Calculated properties

hydrolysis of Si(OH)F2–OSi(OH)3 (a cluster mimicking SiO2) at the Si–O bond promoted by H3PO4(aq), extra explicit waters: 3, etchant: 1 M, mechanism: associative / ωB97M-V/SMD//B3LYP-D4 (remark: this method missed its lab check) / activation free energy at 25 °C (largest rise from the reactants or any earlier minimum) 56.7 kJ mol⁻¹ / log10(k_Eyring/s⁻¹) per bond at 25 °C with 1 mol/L etchant 2.9 / decimal logarithm of the second-order Eyring rate coefficient per bond in dm³ mol⁻¹ s⁻¹ at 25 °C and infinite dilution 2.9
Ge-Ge scission by OH⁻(aq) (Ge model cluster: GeF3-GeH3), extra explicit waters: 3, etchant: 1 M, mechanism: associative / r²SCAN-D4/SMD//B3LYP-D4 (remark: this method missed its lab check; ωB97M-V's barriers for Ge and SiGe are far above those from measured etch rates) / activation free energy at 25 °C (largest rise from the reactants or any earlier minimum) 125.2 kJ mol⁻¹ / log10(k_Eyring/s⁻¹) per bond at 25 °C with 1 mol/L etchant -9.1
the aqueous oxidation of the Si-Si bond of Si(OH)3-SiH3 (a cluster model of silicon) by H2O2, no further explicit waters, etchant at 1 mol/L, an alternative to the lowest path found, one-step oxidation / ωB97M-V/SMD//B3LYP-D4 (remark: this method missed its lab check; a closed shell was kept, though an open one is lower; probably too high, as this functional overestimates saddles with a long O-O bond) / activation free energy at 25 °C (largest rise from the reactants or any earlier minimum) 156.6 kJ mol⁻¹
splitting of the silicon–hydrogen bond of SiH(SiH3)2–H (a cluster mimicking silicon) by the F⁻ anion in water, extra explicit waters: 4, etchant: 1 M, mechanism: associative / ωB97M-V/SMD//B3LYP-D4 (remark: this method missed its lab check) / activation free energy at 25 °C (largest rise from the reactants or any earlier minimum) 112.0 kJ mol⁻¹ / log10(k_Eyring/s⁻¹) per bond at 25 °C with 1 mol/L etchant -6.8 / decimal logarithm of the second-order Eyring rate coefficient per bond in dm³ mol⁻¹ s⁻¹ at 25 °C and infinite dilution -6.8
acid hydrolysis of the Si–N bond in the SiCN cluster model Si(NH2)3-N(CH3)SiH3 by aqueous H3O⁺, 3 additional explicit water molecules, 1 M etchant, associative pathway, not the lowest path found / r²SCAN-D4/SMD//B3LYP-D4 (remark: this method missed its lab check; ωB97M-V's Si-N barriers are far below those from measured etch rates) / activation free energy at 25 °C (largest rise from the reactants or any earlier minimum) 57.2 kJ mol⁻¹
oxidation of the Ge–Te bond in the GeTe cluster model GeH2(OH)-TeGeH3 by H2O2 in aqueous solution, 3 additional explicit water molecules, 1 M etchant, stepwise oxidation, alternative to the lowest pathway found / PBE0-D3(BJ)/SMD//B3LYP-D4 (remark: this method missed its lab check) / activation free energy at 25 °C (largest rise from the reactants or any earlier minimum) 95.4 kJ mol⁻¹
hydrolysis of the Si–Ge bond in the SiGe cluster model SiH(OH)2-GeH3 by H2O in aqueous solution, 3 further explicit waters, in pure water, a second alternative to the lowest path found, associative path / ωB97M-V/C-PCM//B3LYP-D4 (remark: this method missed its lab check; ωB97M-V's barriers for Ge and SiGe are far above those from measured etch rates) / activation free energy at 25 °C (largest rise from the reactants or any earlier minimum) 92.7 kJ mol⁻¹
the aqueous cleavage of the Si-Si bond of SiF-Si across the dimer of a nine-atom cage cut from Si(100) and capped with H (a cluster model of silicon) by F⁻, 3 further explicit waters, etchant at 1 mol/L, associative path / PBE0-D3(BJ)/SMD//B3LYP-D4 (remark: this method missed its lab check) / activation free energy at 25 °C (largest rise from the reactants or any earlier minimum) 51.6 kJ mol⁻¹ / log10(k_Eyring/s⁻¹) per bond at 25 °C with 1 mol/L etchant 3.7